Simulation summary

When HfSnSe3Te (#156) is calculated with rVV10 (remark: without LO-TO splitting), the highest zone-center phonon is 232 cm⁻¹.
When Sc2SnSe (#166) is calculated with r2SCAN (remark: doubtful: it relaxed to a cell whose proportions differ from the given one's by over 8%), the lowest optical phonon at the zone centre (negative if imaginary) is 130.3 cm⁻¹.
When Zn5STe4 (#82) is calculated with LDA, the lowest optical phonon at the zone centre (negative if imaginary) is 67.32 cm⁻¹.
When In6Te3Se2S (#1) is calculated with r2SCAN+D3(BJ), the mean distance from S to its 3 nearest neighbours is 2.584 Å.
When MgBeHg2Te4 (#121) is calculated with HSE06, the formation energy is -0.5 eV per atom.
We ran HISS+SOC on HfTiMo2 (#123) (remark: doubtful: it relaxed to a cell whose proportions differ from the given one's by over 8%) and found that its volume is 18 Å³ per atom.
When Ta2FeZn3 (#166) is calculated with vdW-DF-cx (remark: not the ground state), the density of states within about 0.4 eV of the Fermi level is 0.885 states/eV per atom and the largest spin moment on one atom is 1.345 μB.
When La4NiAl3 (Pmm2) is calculated with HSE06, the formation energy is -0.4 eV per atom.
We ran rVV10 on HfW3S6Te2 (#156) (remark: without LO-TO splitting) and found that its highest zone-center phonon is 385 cm⁻¹.
We ran HSE06 on Zr5Zn (#189) (+2.25% shear strain between [1-100] and [11-20]) and found that its density of states within about 0.2 eV of the Fermi level is 0.544 states/eV per atom, its energy relative to the unstrained cell is 1.913 meV/atom and its shear stress is 1.244 GPa.
When Rh2AgGa3 (P4/mmm) is calculated with HSE06 (remark: doubtful: it relaxed to a cell whose proportions differ from the given one's by over 8%), the formation energy is -0.6 eV per atom.
When Na2CaCl4 (C2/m) is calculated with r2SCAN, the static dielectric constant is 6.